Simulation summary

Calculations on ordered Ta0.5Nb0.5N in #38 (ε_[100] = +1%, uniaxial) with PBE yield a volume of 10.8 Å³ per atom.

Calculations on CaB2PtO6 in #148 with PBEsol yield a theoretical smallest direct gap of 2.341 eV.

Calculations on CuPt-ordered GaP0.5As0.5 with GFN1-xTB (tight binding) yield an elastic constant C44 of 30.70 GPa, a Poisson's ratio (Hill average) of 0.269, a Vickers hardness (empirical estimate) of 5.186 GPa, a longitudinal speed of sound in a polycrystal of 4.973 km/s, a transverse speed of sound in a polycrystal of 2.794 km/s and an elastic Debye temperature of 324.8 K.

Calculations on SnGeSb4Te8 in Cm (-1% uniaxial strain along [001]) with PBE (remark: doubtful: the gap is so narrow that the bands may be crossed or inverted) yield a theoretical band gap of 0.03 eV.